Simulation summary

Within r2SCAN+U, Cs₉K₃Mn₂W₄O₂₄ [#2] is found to have a decomposition energy per O₂ released of 0.85 eV per molecule and a mass of O₂ liberated in step 1 per unit mass of starting material of 0.9 %.